Computed values

At the HSE06@PBE level, wurtzite ZnO (P63mc) shows a computed lowest direct bandgap of 2.680 eV. Experimentally, it has a band gap of 3.2 eV (wurtzite).
According to HSEsol, ZrGeO4 (I-4m2) has a computed lowest direct bandgap of 5.341 eV.